With HSE06-D3//r²SCAN+rVV10, we obtain for Co(CO)₃(NO) on β-Si₃N₄(0001) with surface coverages of 6.0 NH₂/nm² and 6.0 NH/nm² (undissociated, 0.67 molecules/nm²) (remark: not checked against measurements) a binding energy to the surface (negative if bound) of -0.45 eV. Calculations on the (F_O + Fᵢ) complex in quartz (silica) [P3₂21, No. 154] (charge state -1, total spin 1/2, approximate point group C1) with HSE (remark: this charge is never the stable one) yield a total fluorine spin population of 0.16 electrons, a total oxygen spin population of 0.22 electrons and a total silicon spin population of 0.62 electrons.